Simulation summary

PBE predicts that Ni2HfSrSb4 (#99) (at 2 GPa) has a near-Fermi-level density of states (DOS, window half-width ≈ 0.2 eV) of 0.547 states/eV per atom.

PBE+U gives CoFe2O4 (Fd-3m) (+1.5% biaxial strain in the (001) plane) a magnetic moment per atom of 1.86 μB per atom. Measurements on unstrained CoFe2O4 (spinel, Fd-3m) find a saturation moment per atom of 0.529 μB (0 K).

PBEsol predicts that Na6S5O (#157) (+3.6% biaxial strain in the (0001) plane, other dimensions held) (remark: doubtful) has a first-shell Na bond distance (max.) of 3.518 Å.

r²SCAN gives chromium(II) fluoride (#14) (remark: doubtful) a calculated band gap of 1.20 eV.

PET-OMAD-S (machine-learned potential) gives SnGeSb4S8 (#8) (remark: without LO-TO splitting) a highest optical phonon frequency at Γ of 296 cm^-1.

PBE gives VTaZrSi6 (#3) a formation energy per atom of -0.48 eV/atom.

PBE predicts that lead manganite (#194) has a calculated band gap of 0.24 eV.

PBEsol predicts that half-Heusler SnPtZr has a unit cell dimension a of 6.336 Å, a crystal density of 10.57 g/cm^3 and an average nearest-neighbor distance ⟨dNN⟩ of 2.744 Å.